Task: estimate the DFT-r2SCAN result for Al3PtCo2Zr3 (#189).
Answer: Curie–Weiss temperature 67 K, width of the magnon spectrum 535 meV, maximum magnon velocity 140 km/s and minimum spin-wave velocity 99 km/s

Task: estimate the r2SCAN+SOC result for Pt2Co (#63).
Answer: orbital contribution to the Co magnetic moment with spins oriented along the c axis 0.035 μ_B

Q: What does r2SCAN+SOC give for CuNi2Sr (#166)?
A: The orbital contribution to the Ni magnetic moment with spins oriented along the c axis is 0.024 μ_B and the m_orb(Ni) for M ∥ a is 0.014 μ_B.

Q: What does DFT-r2SCAN give for Sr4RhSn (C2/c)?
A: The magnetic moment is 0.00 μB per atom.

Task: estimate the HSE06+SOC result for electrons in BaZnSi (P63/mmc).
Answer: S at carrier concentration 1e+18 cm⁻³ and T = 900 K 0 μV/K and S at carrier concentration 1e+20 cm⁻³ and T = 900 K -2 μV/K

Q: What does r2SCAN+rVV10 give for cubic Y3Al5O12(110) with a rhombohedral Ba2BiSbO6(11-20) overlayer?
A: The W_sep is 1.46 J m⁻² and the dipole potential step across the interface is -0.45 eV.

Task: estimate the DFT-r2SCAN result for Ga3InY3 (#12).
Answer: ρλ along the worst axis 51.6 ×10⁻¹⁶ Ω m²

Q: What does DD-RSH-CAM give for interstitial Mg in Mg4ZnO5 (C2/m) (remark: further charges may be stable)?
A: The charge-state transition level (2+/+) referenced to the VBM is 5.13 eV, the charge-state transition level (2+/+) under the CBM is 2.17 eV, the charge-state transition level (+/0) referenced to the VBM is 5.81 eV and the charge-state transition level (+/0) under the CBM is 1.49 eV.